{"compound": "cubic tungsten triselenide", "space_group": "Pm-3m, #221", "system": "under biaxial strain of +2.4% in the (001) plane", "method": "GGA-PBEsol", "remark": "doubtful: the k-mesh, or the interpolation on it, may be too coarse; without LO-TO splitting", "maximum zone-center phonon frequency (no LO-TO splitting) [cm-1]": 254}
{"compound": "cubic ScCdAu4", "space_group": "F-43m, #216", "method": "GGA-PBEsol", "remark": "without LO-TO splitting", "maximum zone-center phonon frequency (no LO-TO splitting) [cm-1]": 243}
{"compound": "Mg4Pd2SnGe", "space_group": "P-6m2", "method": "PET-MAD-S 1.6 (machine-learned potential)", "remark": "without LO-TO splitting", "maximum zone-center phonon frequency (no LO-TO splitting) [cm-1]": 306}
{"compound": "B19 WIr", "system": "under biaxial strain of -1.5% in the (100) plane", "method": "GGA-PBEsol", "remark": "without LO-TO splitting", "maximum zone-center phonon frequency (no LO-TO splitting) [cm-1]": 204}
{"compound": "orthorhombic WNi2", "space_group": "Cmcm, #63", "method": "HISS", "remark": "without LO-TO splitting", "maximum zone-center phonon frequency (no LO-TO splitting) [cm-1]": 283}
{"compound": "trigonal Hf2Rh", "space_group": "P-3m1, #164", "method": "HSE", "remark": "without LO-TO splitting", "maximum zone-center phonon frequency (no LO-TO splitting) [cm-1]": 161}
{"compound": "tetragonal Cu3BiTe4", "space_group": "I4/mmm, #139", "method": "PET-OMat-S (machine-learned potential)", "remark": "without LO-TO splitting", "maximum zone-center phonon frequency (no LO-TO splitting) [cm-1]": 194}
{"compound": "trigonal ordered Mg0.25Zn0.75Se0.75Te0.25", "space_group": "P3m1, #156", "system": "under biaxial strain of -1% in the (11-20) plane", "method": "HSE", "remark": "without LO-TO splitting", "maximum zone-center phonon frequency (no LO-TO splitting) [cm-1]": 308}